- K2AuCuS2 (C2/m), on the lattice of K2AuCuSe2: DSH computed E$_g$ 3.55 eV
- MgCdSn$_2$O$_6$ (R3, no. 146): r2SCAN mean atomic volume 11.8 A^3/atom